Within optB88-vdW//rev-vdW-DF2, CH3O adsorbed on Ru(10-15) precovered with 1.8 (Cp) per nm² (1.69 nm² cell) (remark: the same calculation in rev-vdW-DF2 missed its lab check on clean surfaces; the clean surface's cell may differ in width) is found to have a change in adsorption energy relative to the clean surface (positive = weaker binding) of 0.10 eV.